Computed values

At the r2SCAN level, the (Ge_C + P_C) complex in cubic diamond (carbon) shows a relative energy of the most stable configuration found at 2.52 Å separation (q = +1, closest pair set to zero) of -2.07 eV, a relative energy of the most stable configuration found at 2.95 Å separation (q = +1, closest pair set to zero) of -2.08 eV and a relative energy of the most stable configuration found at 3.56 Å separation (q = +1, closest pair set to zero) of -1.95 eV.
At the r2SCAN level, a (112̄)-oriented surface of nickel germanide Ni₅Ge in #12 (Ni₅Ge-terminated, with Ni₅Ge beneath) shows a half the trace of the surface stress tensor (tensile positive) of 2.9 N/m.
At the r2SCAN level, the (Sn_Hf + Fᵢ) complex in m-hafnia (remark: Sn_Hf–F_i can rearrange into a lower defect) shows a metastable (-/2-) charge transition level above the VBM of 4.04 eV and a metastable (2-/3-) charge transition level above the VBM of 3.52 eV.
At the r2SCAN level, the (100) surface of SrPdGe2Si in I4mm (ending in SrPdGe2Si over SrPdGe2Si) shows an E_vac − EF of 3.80 eV.